Calculated properties

compound	method	remark	atomic adsorption energy with respect to the isolated atom (negative means binding) [eV]
a single Mo adatom on Cu(100) with Mn in a quarter of its top layer	RPBE	the same calculation in r2SCAN+rVV10 missed its lab check on metal adatoms; functionals disagree on its spin; the added element's arrangement is assumed	-2.806
single W adatom on one layer of pseudomorphic Ag on Ru(0001)	r2SCAN+rVV10	this method missed its lab check on metal adatoms; the adatom is metastable, as it's lower once it enters or rearranges the surface; the added element's arrangement is assumed	-2.464